Simulation summary

Task: estimate the DFT-PBEsol result for the MgSr2B2S6(1 0 0) surface (No. 12) (14.5 Å film).
Answer: E_vac − E_CBM 3.0 eV